Simulation summary

B2 IrAl (under biaxial strain of -0.5% in the (001) plane) was studied in DFT (r2SCAN), where its Drude plasma energy (mean over directions) equals 4.351 eV, its Drude plasma energy (in the basal plane) equals 4.288 eV, its Drude plasma energy (along c) equals 4.475 eV, its resistivity times mean free path, ρλ (mean over directions) equals 24.33 10⁻¹⁶ Ω m², its resistivity times mean free path, ρλ (in the basal plane) equals 25.91 10⁻¹⁶ Ω m² and its resistivity times mean free path, ρλ (along c) equals 21.68 10⁻¹⁶ Ω m².
AlB2N3 (I-4m2) (under biaxial strain of +0.5% in the (100) plane) was studied in DFT (PBEsol), where its mean electron mass equals 0.43 electron masses.